The (100) face of tausonite (strontium titanium oxide) was studied in r2SCAN meta-GGA, where its surface energy equals 1.25 J/m2.
Within r2SCAN meta-GGA, the (331) surface of Tb2Sn2O7 in Fd-3m (remark: may be polar) is found to have a surface energy of 1.58 J/m2.
Within r2SCAN meta-GGA, the rhombohedral Y2Ba9Si6O24 (10-11) surface in R-3, No. 148 is found to have a surface energy of 0.90 J/m2.
The (21-1) surface of Hf11N12 in P-1 was studied in GGA-PBEsol, where its surface energy equals 1.68 J/m2.
Within r2SCAN meta-GGA, the monoclinic PrAsO3 (110) surface in P21/m, No. 11 is found to have a surface energy of 0.62 J/m2.
the delafossite copper(I) ferrite (01-12) surface was studied in r2SCAN+U, where its surface energy equals 0.76 J/m2.
Within r2SCAN meta-GGA, the (001) face of tetragonal LiZnAs (lithium zinc arsenide) in P4/nmm, No. 129 is found to have a surface energy of 0.35 J/m2.
the monoclinic SnCd7Hg8O16 (010) surface in C2/m, No. 12 was studied in r2SCAN meta-GGA, where its surface energy equals 0.57 J/m2.
The (116) surface of TaNi3Pt4 in I4/mmm was studied in r2SCAN meta-GGA, where its surface energy equals 2.09 J/m2.
The (100) surface of Ti2TaTl in Cmcm was studied in r2SCAN meta-GGA, where its surface energy equals 1.77 J/m2.
the monoclinic In7Pd4La3 (112) surface in C2/m, No. 12 was studied in r2SCAN+rVV10, where its surface energy equals 1.06 J/m2.
the orthorhombic HgAg2SiSe3S (120) surface in Pmn21, No. 31 was studied in r2SCAN+rVV10, where its surface energy equals 0.32 J/m2.